Simulation summary

orthorhombic Sn<sub>2</sub>HfSiO<sub>8</sub> (Pmmn) by DFT-r2SCAN → formation enthalpy -2.56 eV atom⁻¹
Co2NiSn (P4/mmm) by GAM → formation enthalpy -0.06 eV atom⁻¹
Ba1 Ca1 O6 Ti2 (Pmm2), +1.2% biaxial strain in the (100) plane by DFT-HSE06 → cell volume per atom 12.4 Å³ per atom
trigonal Si<sub>4</sub>GeSn<sub>3</sub> (P3m1), +0.8% (0001) biaxial strain by DFT-r2SCAN → ε<sub>⊥</sub> (normal to the (0001) plane) -0.305 %
tetragonal V<sub>4</sub>Ta<sub>3</sub>Hf (P4/mmm), with the lattice vectors of HfTa<sub>3</sub>Mo<sub>4</sub> by DFT-r2SCAN → ⟨d<sub>NN</sub>⟩ 2.780 Å, mean V-site bond distance (CN = 8) 2.806 Å
Y4GeBiSe2 (Imma), Imma order with 46% unlike pairs by DFT-PBEsol → formation enthalpy -1.43 eV atom⁻¹
orthorhombic CdH<sub>2</sub> (Pbcn) by WC → calculated energy band gap 0.71 eV
tetragonal Mn<sub>2</sub>VGe (P4/mmm), +1.2% (100) biaxial strain by DFT-PBEsol → c lattice constant 2.981 Å, volumetric mass density 8.258 g/cm^3, ⟨d<sub>NN</sub>⟩ 2.464 Å, minimum distance from Ge to its nearest neighbors 2.464 Å, longest Ge–X distance (X = first-shell neighbor) 2.499 Å, ε<sub>⊥</sub> (normal to the (100) plane) -0.998 %
Au3RuF7 (Imm2) by DFT-PBEsol → formation enthalpy -0.94 eV atom⁻¹
TiTa15 (Pm-3m) by PET-OMat-S (machine-learned potential) → cell volume per atom 18.2 Å³ per atom
Pb2Zn5S5Se2 (R3m) by PET-OMat-S (machine-learned potential) (remark: without LO-TO splitting) → highest-frequency Γ mode without LO–TO splitting 312 cm⁻¹
hexagonal InKRbSb (P-6m2) by SevenNet-l3i5 (machine-learned potential) → formation enthalpy -0.34 eV atom⁻¹
orthorhombic CuHfSi (Pnma) by rSCAN → N(E) within ~0.4 eV of E<sub>F</sub> 0.391 states/eV per atom
InS (Pnnm), +1.5% uniaxial strain along [100] by GLLB-SC → average electron effective mass 0.57 m₀; vs expt.: unstrained InS (orthorhombic, Pnnm): electron mass 0.4 m_e
SnP2 (Pa-3) by PBEsol+SOC → N(E) within ~0.4 eV of E<sub>F</sub> 0.244 states/eV per atom
orthorhombic CoRu<sub>3</sub>Hf<sub>4</sub> (Pmmm), -1% (001) biaxial strain by DFT-PBEsol → longest Co–X distance (X = first-shell neighbor) 2.730 Å, ε<sub>⊥</sub> (normal to the (001) plane) 0.923 %